DFT results

Formula, Space group, Functional, Magnetic moment [μB/atom]
Cu3Zn2O5, R-3m, LDA, 0.00